First-principles data

RbErO2 (R-3m) / r2SCAN / net moment: 0.75 μB per atom
MnFe3Co (Imm2) / r2SCAN / net moment: 2.51 μB per atom
CoPtNi2Al2 (P4mm), (110) surface, 6.0 Å film / SOGGA / net moment: 0.24 μB per atom
HfMnIr₂ (Fm3̄m, No. 225) / HSE06 / net moment: 1.25 μB per atom
RhCoNiAl3 (P3m1) / optB88-vdW / net moment: 0.00 μB per atom
Pu₂Rh₂In (P4/mbm, No. 127) / HSE06 / net moment: 2.03 μB per atom
HfNbNi₂Si₄ (P4mm, No. 99) / LDA (remark: doubtful) / net moment: 0.00 μB per atom
Co₅Ni₂, slab model of the (001) surface, about 11 Å thick ({210} on the underlying cubic axes), with Ru for the outermost Co / r2SCAN / net moment: 1.59 μB per atom